First-principles data

LDA predicts that α-cristobalite GeO2 (space group P4_12_12) (ε_[110] = -2.4%, uniaxial) has an average electron effective mass of 0.43 m₀.

rVV10 predicts that C4H6Cl10Si4 (space group P-1) has an average electron effective mass of 0.82 m₀.

MS-B86bl predicts that monoclinic BaTa2Se2S4 (space group Cm) has an average electron effective mass of 0.95 m₀.

rVV10 gives monoclinic C4H12Cl2PtS2 (space group P2_1/c) (under 1 GPa) (remark: doubtful) an average electron effective mass of 1.28 m₀.

r²SCAN+rVV10 predicts that monoclinic C8H2Cl4O4 (space group C2/m) (under 6 GPa) (remark: doubtful) has an average electron effective mass of 1.92 m₀.

r2SCAN gives orthorhombic ordered Mg0.4Zn0.6S0.4Se0.6 (space group Imm2) ((010) in-plane biaxial strain of +2%, no out-of-plane cell relaxation) an average electron effective mass of 0.18 m₀.

mBJ gives trigonal CaBi2O6 (space group P-31m) ((10-10) in-plane biaxial strain of -0.5%) an average electron effective mass of 0.56 m₀.

r²SCAN+rVV10 gives triclinic C10H2F4O2Se (space group P-1) an average electron effective mass of 1.06 m₀.

r2SCAN predicts that rhombohedral Pb5Sn2Se2Te5 (space group R3m) (remark: doubtful) has an average electron effective mass of 0.14 m₀.

PBEsol gives cubic H8N2ClF (space group F-43m) an average electron effective mass of 0.43 m₀.

HSE06+D3(BJ) gives triclinic YBrClI (space group P-1) (uniaxial [010] strain of +1%, laterally clamped) an average electron effective mass of 1.12 m₀.

PBEsol predicts that monoclinic ordered Mg0.4Cd0.6Se0.2Te0.8 (space group Cm) has an average electron effective mass of 0.11 m₀.

LDA+U predicts that orthorhombic Pb2TiSnO6 (space group Pmm2) has an average electron effective mass of 0.59 m₀.

PBEsol gives monoclinic Ga6PAs5 (space group C2) (ε_[100] = +1%, uniaxial) an average electron effective mass of 0.04 m₀.

r²SCAN+D4 gives monoclinic C6H8N2O2 (space group P2_1/c) ((001) in-plane biaxial strain of +2.4%) (remark: doubtful: the cell may not be fully relaxed) an average electron effective mass of 2.83 m₀.

HSE06 gives orthorhombic Au3BrI2 (space group Imm2) an average electron effective mass of 0.22 m₀.